We ran r²SCAN+rVV10 on atomic H adsorbed on α-cristobalite SiO2(101) with 4.9 OCH3 per nm² (surface coverage 0.61 /nm²) (remark: not checked against measurements; at best metastable, as a reacted form is lower in r2SCAN+rVV10) and found that its ΔE_ads (negative means binding) is -0.09 eV and its adsorption energy per half H2 molecule consumed, free H2 as reference is 2.25 eV.